Simulation summary

[HSE06 hybrid DFT] La₄Zn₃W₃O₁₈ [C2, monoclinic]: theoretical band gap with spin-orbit coupling = 4.25 eV, density = 7.17 g/cm³, energy above competing phases = 54 meV/atom